DFT-r2SCAN predicts that interstitial C in cubic BAs in F-43m (charge +1, 1 unpaired electron) has a nearest-neighbor C–B distance of 1.43 angstrom, a spring constant for stretching between carbon and the closest boron atom of 33.1 eV/Å², a distance between C and its 2 nearest As neighbours of 1.89 angstrom and a C–As bond-stretching stiffness for each of the 2 As atoms closest to C of 13.9 eV/Å².